Relaxed structures from a DFT study of Ru(CH3)Cp(CO)2 adsorbed on Ru(0001) precovered with 1.9 (Cp) per nm²

They can include metastable forms and reference structures, such as a clean host or a free molecule. Learned potentials proposed many of the starting structures, and made any amorphous part.

A slab (C23H23O2Ru101), relaxed in rev-vdW-DF2 with the first 50 atoms held:
149
Lattice="13.5531 0 0 -6.7765 11.7373 0 0 0 27.5" pbc="T T F"
Ru 0 1.565 6
Ru 2.711 1.565 6
Ru 5.421 1.565 6
Ru 8.132 1.565 6
Ru 10.842 1.565 6
Ru -1.355 3.912 6
Ru 1.355 3.912 6
Ru 4.066 3.912 6
Ru 6.777 3.912 6
Ru 9.487 3.912 6
Ru -2.711 6.26 6
Ru 0 6.26 6
Ru 2.711 6.26 6
Ru 5.421 6.26 6
Ru 8.132 6.26 6
Ru -4.066 8.607 6
Ru -1.355 8.607 6
Ru 1.355 8.607 6
Ru 4.066 8.607 6
Ru 6.776 8.607 6
Ru -5.421 10.955 6
Ru -2.711 10.955 6
Ru 0 10.955 6
Ru 2.711 10.955 6
Ru 5.421 10.955 6
Ru 1.355 0.782 8.138
Ru 4.066 0.782 8.138
Ru 6.777 0.782 8.138
Ru 9.487 0.782 8.138
Ru 12.198 0.782 8.138
Ru 0 3.13 8.138
Ru 2.711 3.13 8.138
Ru 5.421 3.13 8.138
Ru 8.132 3.13 8.138
Ru 10.843 3.13 8.138
Ru -1.355 5.477 8.138
Ru 1.355 5.477 8.138
Ru 4.066 5.477 8.138
Ru 6.777 5.477 8.138
Ru 9.487 5.477 8.138
Ru -2.711 7.825 8.138
Ru 0 7.825 8.138
Ru 2.711 7.825 8.138
Ru 5.421 7.825 8.138
Ru 8.132 7.825 8.138
Ru -4.066 10.172 8.138
Ru -1.355 10.172 8.138
Ru 1.355 10.172 8.138
Ru 4.066 10.172 8.138
Ru 6.777 10.172 8.138
Ru 5.416 1.566 10.243
Ru 0.01 1.568 10.264
Ru 2.707 1.567 10.269
Ru 8.126 1.555 10.264
Ru 10.844 1.566 10.26
Ru -1.355 3.916 10.271
Ru 1.362 3.915 10.267
Ru 4.072 3.912 10.266
Ru 6.779 3.911 10.269
Ru 9.482 3.914 10.256
Ru -2.708 6.257 10.274
Ru 0.009 6.263 10.28
Ru 2.712 6.265 10.271
Ru 5.429 6.258 10.288
Ru 8.136 6.256 10.261
Ru -4.06 8.613 10.266
Ru -1.343 8.61 10.259
Ru 1.357 8.605 10.271
Ru 4.086 8.616 10.274
Ru 6.756 8.624 10.283
Ru -0.006 10.949 10.271
Ru 5.424 10.931 10.284
Ru -5.442 10.951 10.316
Ru -2.722 10.961 10.267
Ru 2.704 10.952 10.284
Ru 1.379 0.769 12.323
Ru 4.083 0.808 12.318
Ru 6.739 0.784 12.315
Ru 9.433 0.764 12.315
Ru 12.204 0.827 12.334
Ru 5.43 3.104 12.317
Ru 10.833 3.132 12.32
Ru -1.35 5.477 12.301
Ru 4.109 5.474 12.318
Ru 6.751 5.455 12.31
Ru -2.703 7.829 12.318
Ru 2.747 7.848 12.338
Ru 8.18 7.8 12.326
Ru -4.065 10.222 12.334
Ru 1.377 10.184 12.317
Ru 0.025 3.148 12.396
Ru 2.739 3.126 12.409
Ru 8.109 3.105 12.371
Ru 9.488 5.439 12.405
Ru 1.384 5.48 12.356
Ru 5.414 7.773 12.429
Ru -0.009 7.853 12.436
Ru -1.359 10.203 12.377
Ru 4.003 10.196 12.435
Ru 6.791 10.184 12.498
C 6.832 8.459 13.89
C 5.122 11.107 13.946
C 9.21 2.599 14.439
C 10.489 3.303 14.445
O 7.84 7.91 14.439
C -2.459 8.024 14.447
C -2.401 9.481 14.437
O 11.903 0.526 14.457
C 0.688 2.736 14.52
C 2.162 2.745 14.542
C 8.135 3.554 14.52
C 0.249 4.103 14.483
C 2.594 4.112 14.507
C 10.164 4.737 14.506
C 8.739 4.895 14.537
C 1.419 4.997 14.47
C -1.067 7.557 14.511
C -1.029 9.912 14.525
H 2.633 7.606 14.599
C -0.193 8.696 14.554
H 9.115 1.548 14.732
H -3.255 10.106 14.728
Ru 5.271 9.321 14.803
H 0.093 1.912 14.919
H 7.156 3.336 14.948
H -0.721 4.419 14.863
H 3.575 4.439 14.857
H -2.704 5.478 14.913
H 8.231 5.78 14.921
H -0.784 6.585 14.912
H -3.289 7.51 14.934
H 2.752 1.927 14.954
H 11.348 2.868 14.957
H 0.783 8.676 15.032
H -0.72 10.856 14.974
H 1.411 5.916 15.063
H -5.976 10.834 15.074
C 3.346 8.054 15.303
H 4.846 6.406 15.56
H 2.49 10.098 15.681
C 6.908 10.36 15.804
C 4.484 7.389 15.854
C 3.236 9.342 15.916
H 7.475 9.622 16.383
H 6.475 11.134 16.449
C 5.098 8.268 16.781
C 4.318 9.486 16.821
H 5.983 8.056 17.373
H 4.51 10.349 17.451

A slab (C23H23O2Ru101), relaxed in rev-vdW-DF2 with the first 50 atoms held:
149
Lattice="13.5531 0 0 -6.7765 11.7373 0 0 0 27.5" pbc="T T F"
Ru 0 1.565 6
Ru 2.711 1.565 6
Ru 5.421 1.565 6
Ru 8.132 1.565 6
Ru 10.842 1.565 6
Ru -1.355 3.912 6
Ru 1.355 3.912 6
Ru 4.066 3.912 6
Ru 6.777 3.912 6
Ru 9.487 3.912 6
Ru -2.711 6.26 6
Ru 0 6.26 6
Ru 2.711 6.26 6
Ru 5.421 6.26 6
Ru 8.132 6.26 6
Ru -4.066 8.607 6
Ru -1.355 8.607 6
Ru 1.355 8.607 6
Ru 4.066 8.607 6
Ru 6.776 8.607 6
Ru -5.421 10.955 6
Ru -2.711 10.955 6
Ru 0 10.955 6
Ru 2.711 10.955 6
Ru 5.421 10.955 6
Ru 1.355 0.782 8.138
Ru 4.066 0.782 8.138
Ru 6.777 0.782 8.138
Ru 9.487 0.782 8.138
Ru 12.198 0.782 8.138
Ru 0 3.13 8.138
Ru 2.711 3.13 8.138
Ru 5.421 3.13 8.138
Ru 8.132 3.13 8.138
Ru 10.843 3.13 8.138
Ru -1.355 5.477 8.138
Ru 1.355 5.477 8.138
Ru 4.066 5.477 8.138
Ru 6.777 5.477 8.138
Ru 9.487 5.477 8.138
Ru -2.711 7.825 8.138
Ru 0 7.825 8.138
Ru 2.711 7.825 8.138
Ru 5.421 7.825 8.138
Ru 8.132 7.825 8.138
Ru -4.066 10.172 8.138
Ru -1.355 10.172 8.138
Ru 1.355 10.172 8.138
Ru 4.066 10.172 8.138
Ru 6.777 10.172 8.138
Ru 5.414 1.562 10.243
Ru 0.006 1.571 10.266
Ru 2.707 1.563 10.272
Ru 8.131 1.565 10.274
Ru 10.844 1.563 10.264
Ru -1.357 3.907 10.279
Ru 1.355 3.916 10.281
Ru 4.057 3.915 10.25
Ru 6.768 3.915 10.262
Ru 9.493 3.909 10.255
Ru -2.714 6.25 10.258
Ru 0.002 6.259 10.275
Ru 2.712 6.268 10.263
Ru 5.416 6.257 10.275
Ru 8.131 6.263 10.263
Ru -4.062 8.612 10.277
Ru -1.347 8.611 10.26
Ru 1.358 8.607 10.274
Ru 4.077 8.621 10.267
Ru 6.756 8.621 10.286
Ru -5.437 10.945 10.31
Ru 5.424 10.929 10.283
Ru -2.714 10.958 10.281
Ru -0.007 10.952 10.271
Ru 2.712 10.957 10.293
Ru 1.36 0.785 12.325
Ru 6.787 0.764 12.31
Ru 9.457 0.77 12.315
Ru 12.216 0.839 12.336
Ru 5.392 3.128 12.338
Ru 8.112 3.121 12.341
Ru 0.005 3.167 12.316
Ru -1.319 5.449 12.315
Ru 1.359 5.48 12.324
Ru 4.055 5.5 12.32
Ru 6.741 5.457 12.306
Ru 9.502 5.456 12.337
Ru -2.702 7.824 12.345
Ru 2.743 7.819 12.337
Ru 8.175 7.8 12.344
Ru -4.081 10.178 12.317
Ru 1.368 10.204 12.321
Ru 4.048 0.773 12.413
Ru 2.673 3.146 12.408
Ru 10.829 3.14 12.407
Ru 0.032 7.828 12.361
Ru 5.416 7.752 12.443
Ru -1.349 10.154 12.424
Ru 4.016 10.186 12.438
Ru 6.791 10.17 12.497
C 5.318 11.051 13.895
C 6.744 8.203 13.971
O 12.119 0.46 14.447
C 4.945 2.891 14.448
C 8.304 4.373 14.415
C -1.45 7.376 14.432
C 3.33 1.149 14.509
C 4.743 1.43 14.481
C 2.612 2.441 14.512
C 9.884 2.646 14.516
C 8.445 2.936 14.481
C 3.599 3.485 14.479
C 10.599 3.888 14.53
C 9.621 4.995 14.458
O 7.758 7.637 14.467
C -0.223 8.157 14.488
C -2.594 8.26 14.479
C -2.065 9.633 14.532
C -0.634 9.571 14.539
H 7.394 4.916 14.7
H -1.483 6.324 14.728
H 2.722 7.503 14.704
H 3.413 4.499 14.841
Ru 5.297 9.27 14.816
H 5.5 0.748 14.874
H 10.308 1.706 14.873
H 7.706 2.268 14.923
H -3.556 7.997 14.919
H 0.006 10.354 14.947
H 2.891 0.26 14.964
H 1.62 2.556 14.953
H 5.751 3.35 15.03
H -1.959 3.993 14.963
H 9.764 5.933 14.997
H 0.648 7.792 15.032
H -2.636 10.453 14.964
H -5.855 10.625 15.039
H 2.435 10.133 15.337
C 3.347 8.082 15.392
C 3.175 9.454 15.757
C 7.037 10.163 15.784
H 4.836 6.54 16.061
C 4.444 7.552 16.136
H 7.585 9.37 16.309
H 6.678 10.935 16.476
C 4.184 9.787 16.698
C 4.972 8.599 16.933
H 4.328 10.755 17.169
H 5.808 8.517 17.621

A slab (C23H23O2Ru101), relaxed in rev-vdW-DF2 with the first 50 atoms held:
149
Lattice="13.5531 0 0 -6.7765 11.7373 0 0 0 27.5" pbc="T T F"
Ru 0 1.565 6
Ru 2.711 1.565 6
Ru 5.421 1.565 6
Ru 8.132 1.565 6
Ru 10.842 1.565 6
Ru -1.355 3.912 6
Ru 1.355 3.912 6
Ru 4.066 3.912 6
Ru 6.777 3.912 6
Ru 9.487 3.912 6
Ru -2.711 6.26 6
Ru 0 6.26 6
Ru 2.711 6.26 6
Ru 5.421 6.26 6
Ru 8.132 6.26 6
Ru -4.066 8.607 6
Ru -1.355 8.607 6
Ru 1.355 8.607 6
Ru 4.066 8.607 6
Ru 6.776 8.607 6
Ru -5.421 10.955 6
Ru -2.711 10.955 6
Ru 0 10.955 6
Ru 2.711 10.955 6
Ru 5.421 10.955 6
Ru 1.355 0.782 8.138
Ru 4.066 0.782 8.138
Ru 6.777 0.782 8.138
Ru 9.487 0.782 8.138
Ru 12.198 0.782 8.138
Ru 0 3.13 8.138
Ru 2.711 3.13 8.138
Ru 5.421 3.13 8.138
Ru 8.132 3.13 8.138
Ru 10.843 3.13 8.138
Ru -1.355 5.477 8.138
Ru 1.355 5.477 8.138
Ru 4.066 5.477 8.138
Ru 6.777 5.477 8.138
Ru 9.487 5.477 8.138
Ru -2.711 7.825 8.138
Ru 0 7.825 8.138
Ru 2.711 7.825 8.138
Ru 5.421 7.825 8.138
Ru 8.132 7.825 8.138
Ru -4.066 10.172 8.138
Ru -1.355 10.172 8.138
Ru 1.355 10.172 8.138
Ru 4.066 10.172 8.138
Ru 6.777 10.172 8.138
Ru 9.491 3.915 10.248
Ru 2.71 1.546 10.275
Ru 0.004 1.571 10.274
Ru 5.414 1.556 10.301
Ru 8.132 1.558 10.265
Ru 10.847 1.567 10.266
Ru -1.357 3.912 10.274
Ru 1.353 3.92 10.273
Ru 4.065 3.916 10.278
Ru 6.784 3.897 10.274
Ru -2.711 6.259 10.28
Ru -0.005 6.263 10.261
Ru 2.719 6.268 10.265
Ru 5.421 6.269 10.262
Ru 8.126 6.262 10.273
Ru -4.07 8.608 10.286
Ru -1.359 8.605 10.281
Ru 1.36 8.608 10.287
Ru 4.073 8.612 10.282
Ru 6.786 8.619 10.269
Ru -5.418 10.972 10.254
Ru -2.713 10.954 10.262
Ru 0 10.953 10.256
Ru 2.711 10.961 10.279
Ru 5.424 10.95 10.259
Ru 12.214 0.781 12.316
Ru -0.034 3.107 12.31
Ru 2.711 3.148 12.342
Ru 5.426 3.127 12.313
Ru 10.867 3.125 12.323
Ru 1.347 5.473 12.348
Ru 4.068 5.504 12.347
Ru 9.491 5.472 12.313
Ru -2.737 7.798 12.323
Ru 8.135 7.818 12.316
Ru 2.723 7.881 12.32
Ru -1.334 10.184 12.315
Ru 1.351 10.166 12.324
Ru 4.083 10.174 12.324
Ru 6.765 10.203 12.341
Ru 4.094 0.744 12.421
Ru 1.322 0.753 12.395
Ru 6.772 0.771 12.444
Ru 9.522 0.767 12.379
Ru 8.147 3.122 12.358
Ru -1.367 5.459 12.425
Ru 6.791 5.468 12.357
Ru -0.023 7.829 12.375
Ru 5.425 7.831 12.441
Ru -4.046 10.139 12.477
C 2.761 1.42 13.869
C -3.84 9.582 14.332
O 2.824 2.58 14.414
C 5.616 5.038 14.431
C 7.684 0.293 14.546
C 9.138 0.522 14.52
C 7.023 1.569 14.532
C 9.342 1.947 14.459
C 8.051 2.632 14.466
C -0.539 5.07 14.533
C 0.902 5.372 14.478
C 4.401 5.842 14.469
C 6.772 5.903 14.49
C 1.019 6.817 14.461
C 4.837 7.253 14.54
C 6.274 7.286 14.53
C -0.301 7.415 14.509
C -1.267 6.303 14.552
H 5.621 3.987 14.736
H 10.272 2.435 14.765
H 1.923 7.355 14.757
Ru -4.669 11.449 14.836
H -0.494 1.211 14.939
H -0.925 4.128 14.926
H 1.641 4.705 14.927
H 7.728 5.625 14.937
H 6.872 8.103 14.93
H 6.029 10.264 14.943
H -1.915 11.423 14.918
H 6.041 1.726 14.979
H 7.934 3.556 15.038
H 3.526 5.484 15.014
H -2.273 6.423 14.951
H 4.226 8.04 14.983
H -0.502 8.367 15.003
O -3.471 8.67 15.029
H 0.463 11.125 14.96
H 3.077 11.562 14.955
C 0.098 0.521 15.542
C 6.753 10.83 15.531
C -2.679 11.559 15.697
H 4.221 0.807 16.168
H -2.572 10.756 16.438
C 1.114 0.882 16.481
C -5.849 10.31 16.462
H 1.445 1.891 16.712
H 7.892 9.262 16.68
C -5.158 11.409 17.046
H -4.371 11.337 17.791

A slab (C23H23O2Ru101), relaxed in rev-vdW-DF2 with the first 50 atoms held:
149
Lattice="13.5531 0 0 -6.7765 11.7373 0 0 0 27.5" pbc="T T F"
Ru 0 1.565 6
Ru 2.711 1.565 6
Ru 5.421 1.565 6
Ru 8.132 1.565 6
Ru 10.842 1.565 6
Ru -1.355 3.912 6
Ru 1.355 3.912 6
Ru 4.066 3.912 6
Ru 6.777 3.912 6
Ru 9.487 3.912 6
Ru -2.711 6.26 6
Ru 0 6.26 6
Ru 2.711 6.26 6
Ru 5.421 6.26 6
Ru 8.132 6.26 6
Ru -4.066 8.607 6
Ru -1.355 8.607 6
Ru 1.355 8.607 6
Ru 4.066 8.607 6
Ru 6.776 8.607 6
Ru -5.421 10.955 6
Ru -2.711 10.955 6
Ru 0 10.955 6
Ru 2.711 10.955 6
Ru 5.421 10.955 6
Ru 1.355 0.782 8.138
Ru 4.066 0.782 8.138
Ru 6.777 0.782 8.138
Ru 9.487 0.782 8.138
Ru 12.198 0.782 8.138
Ru 0 3.13 8.138
Ru 2.711 3.13 8.138
Ru 5.421 3.13 8.138
Ru 8.132 3.13 8.138
Ru 10.843 3.13 8.138
Ru -1.355 5.477 8.138
Ru 1.355 5.477 8.138
Ru 4.066 5.477 8.138
Ru 6.777 5.477 8.138
Ru 9.487 5.477 8.138
Ru -2.711 7.825 8.138
Ru 0 7.825 8.138
Ru 2.711 7.825 8.138
Ru 5.421 7.825 8.138
Ru 8.132 7.825 8.138
Ru -4.066 10.172 8.138
Ru -1.355 10.172 8.138
Ru 1.355 10.172 8.138
Ru 4.066 10.172 8.138
Ru 6.777 10.172 8.138
Ru -2.712 10.959 10.248
Ru 0.003 1.556 10.258
Ru 2.718 1.57 10.267
Ru 5.426 1.567 10.274
Ru 8.134 1.559 10.263
Ru 10.839 1.558 10.273
Ru -1.36 3.914 10.276
Ru 1.359 3.902 10.278
Ru 4.065 3.927 10.316
Ru 6.778 3.902 10.261
Ru 9.482 3.912 10.286
Ru -2.706 6.266 10.26
Ru 0 6.256 10.26
Ru 2.723 6.268 10.281
Ru 5.401 6.271 10.282
Ru 8.141 6.259 10.274
Ru -4.073 8.612 10.252
Ru -1.352 8.615 10.268
Ru 1.351 8.607 10.272
Ru 4.072 8.585 10.268
Ru 6.78 8.604 10.287
Ru 2.715 10.944 10.26
Ru -5.418 10.956 10.273
Ru 0.003 10.954 10.261
Ru 5.423 10.955 10.283
Ru 4.07 0.756 12.319
Ru 0.001 3.122 12.345
Ru 2.749 3.112 12.331
Ru 5.404 3.11 12.322
Ru 10.845 3.129 12.305
Ru 6.806 5.447 12.32
Ru -1.373 5.484 12.32
Ru 1.305 5.454 12.345
Ru -0.009 7.869 12.301
Ru 1.338 10.135 12.319
Ru 4.07 10.13 12.332
Ru 6.789 10.145 12.317
Ru -4.044 10.194 12.317
Ru -1.361 10.191 12.31
Ru 12.224 0.747 12.373
Ru 1.379 0.77 12.427
Ru 6.76 0.762 12.383
Ru 9.49 0.767 12.356
Ru 8.145 3.09 12.406
Ru 9.53 5.471 12.398
Ru 8.181 7.835 12.376
Ru -2.667 7.863 12.371
Ru 2.65 7.86 12.432
Ru 5.44 7.857 12.424
Ru 4.042 5.452 12.478
C 5.447 6.264 13.862
C 2.295 6.563 13.998
C -1.001 2.195 14.438
O 6.413 5.656 14.419
C -2.93 5.889 14.45
C 7.864 0.347 14.475
C 0.662 0.54 14.549
C 12.752 0.756 14.493
C 9.124 1.091 14.471
C 6.758 1.265 14.525
C 1.306 1.822 14.528
C 8.747 2.52 14.508
C 7.315 2.625 14.525
C 0.28 2.871 14.482
O 1.298 5.972 14.482
C 9.186 5.981 14.507
C -2.385 7.26 14.462
C 8.799 7.402 14.483
C -3.507 8.167 14.486
H 3.754 10.385 14.611
H 11.618 2.673 14.745
Ru 3.969 7.264 14.803
H -3.439 9.201 14.828
H 1.012 11.037 14.78
H 2.317 2.003 14.898
H 9.403 3.281 14.93
H 6.768 3.495 14.892
H 0.431 3.856 14.926
H -2.372 5.041 14.858
H -1.397 7.495 14.862
H 5.785 1.022 14.953
H 8.548 5.227 14.957
H 7.919 7.741 15.038
H -5.666 11.389 14.993
H 12.071 0.111 15.05
H 9.978 0.734 15.053
H 3.877 4.511 15.102
H 6.183 9.345 15.222
C 3.953 9.564 15.312
C 5.236 9.038 15.663
C 3.84 5.341 15.82
H 1.889 9.068 16.048
C 2.962 8.902 16.099
H 2.891 5.303 16.367
H 4.699 5.268 16.5
C 5.042 8.023 16.637
C 3.626 7.944 16.909
H 5.819 7.428 17.108
H 3.153 7.285 17.63

A slab (C23H23O2Ru101), relaxed in rev-vdW-DF2 with the first 50 atoms held:
149
Lattice="13.5531 0 0 -6.7765 11.7373 0 0 0 27.5" pbc="T T F"
Ru 0 1.565 6
Ru 2.711 1.565 6
Ru 5.421 1.565 6
Ru 8.132 1.565 6
Ru 10.842 1.565 6
Ru -1.355 3.912 6
Ru 1.355 3.912 6
Ru 4.066 3.912 6
Ru 6.777 3.912 6
Ru 9.487 3.912 6
Ru -2.711 6.26 6
Ru 0 6.26 6
Ru 2.711 6.26 6
Ru 5.421 6.26 6
Ru 8.132 6.26 6
Ru -4.066 8.607 6
Ru -1.355 8.607 6
Ru 1.355 8.607 6
Ru 4.066 8.607 6
Ru 6.776 8.607 6
Ru -5.421 10.955 6
Ru -2.711 10.955 6
Ru 0 10.955 6
Ru 2.711 10.955 6
Ru 5.421 10.955 6
Ru 1.355 0.782 8.138
Ru 4.066 0.782 8.138
Ru 6.777 0.782 8.138
Ru 9.487 0.782 8.138
Ru 12.198 0.782 8.138
Ru 0 3.13 8.138
Ru 2.711 3.13 8.138
Ru 5.421 3.13 8.138
Ru 8.132 3.13 8.138
Ru 10.843 3.13 8.138
Ru -1.355 5.477 8.138
Ru 1.355 5.477 8.138
Ru 4.066 5.477 8.138
Ru 6.777 5.477 8.138
Ru 9.487 5.477 8.138
Ru -2.711 7.825 8.138
Ru 0 7.825 8.138
Ru 2.711 7.825 8.138
Ru 5.421 7.825 8.138
Ru 8.132 7.825 8.138
Ru -4.066 10.172 8.138
Ru -1.355 10.172 8.138
Ru 1.355 10.172 8.138
Ru 4.066 10.172 8.138
Ru 6.777 10.172 8.138
Ru 0.004 10.951 10.24
Ru -0.008 1.561 10.273
Ru 2.707 1.566 10.286
Ru 5.416 1.563 10.285
Ru 8.132 1.568 10.283
Ru 10.851 1.569 10.263
Ru -1.36 3.914 10.267
Ru 1.355 3.918 10.282
Ru 4.061 3.916 10.269
Ru 6.772 3.922 10.289
Ru 9.482 3.922 10.26
Ru -2.714 6.256 10.276
Ru -0.002 6.258 10.284
Ru 2.704 6.26 10.264
Ru 5.42 6.263 10.264
Ru 8.138 6.266 10.27
Ru -4.061 8.613 10.286
Ru -1.357 8.604 10.267
Ru 1.352 8.606 10.281
Ru 4.069 8.603 10.283
Ru 6.778 8.606 10.271
Ru -5.428 10.958 10.271
Ru -2.71 10.954 10.258
Ru 2.715 10.959 10.275
Ru 5.425 10.952 10.253
Ru 1.342 0.783 12.326
Ru 9.496 0.782 12.34
Ru 2.672 3.142 12.326
Ru 5.414 3.127 12.313
Ru 0.033 3.15 12.32
Ru 8.137 3.17 12.315
Ru -1.354 5.497 12.333
Ru 1.333 5.475 12.341
Ru 9.514 5.501 12.335
Ru -2.714 7.797 12.335
Ru 0.008 7.803 12.335
Ru 2.66 7.838 12.326
Ru 8.183 7.841 12.335
Ru 1.376 10.143 12.324
Ru -4.102 10.171 12.329
Ru -1.355 10.163 12.349
Ru 4.072 10.156 12.319
Ru 6.81 10.182 12.328
Ru 4.036 0.801 12.43
Ru 6.77 0.793 12.376
Ru 12.212 0.772 12.422
Ru 10.843 3.149 12.415
Ru 4.053 5.473 12.425
Ru 6.788 5.475 12.4
Ru 5.417 7.843 12.356
C -0.297 11.303 14.421
C 11.202 0.411 14.501
C 6.225 0.991 14.485
C 9.843 0.97 14.459
C 4.753 1.156 14.528
C 12.157 1.482 14.546
C 10.005 2.43 14.489
C 11.405 2.754 14.54
C 4.762 5.153 14.546
C 6.238 5.259 14.531
C 4.223 6.482 14.518
C 6.564 6.662 14.482
C 5.331 7.448 14.477
C -1.561 10.573 14.458
C -2.624 11.588 14.512
H 7.525 7.071 14.803
H 0.637 10.845 14.754
H 9.223 3.101 14.852
H 3.229 6.738 14.888
H 4.64 11.139 14.86
H -3.616 11.375 14.913
H 9.032 0.496 15.014
H -0.401 1.391 14.981
H 6.898 1.68 15
H 4.27 2.023 14.981
H -1.754 3.67 14.981
H 4.235 4.308 14.99
H 6.882 4.517 15.006
H 5.272 8.404 15.005
H -1.655 9.622 14.986
H 2.67 9.681 15.214
H 0.597 8.007 15.499
C 2.434 9.12 16.12
C 1.339 8.229 16.266
C 3.197 9.095 17.341
H 4.106 9.656 17.542
O 8.174 1.153 17.572
C 1.413 7.643 17.578
C 8.065 0 17.671
Ru 1.107 9.896 17.819
C -0.741 10.092 17.846
O -1.895 10.206 17.86
H 0.729 6.906 17.989
C 2.567 8.174 18.224
H 2.889 7.943 19.236
C 1.065 10.179 19.953
H 2.087 10.394 20.293
H 0.409 11 20.263
H 0.709 9.248 20.413
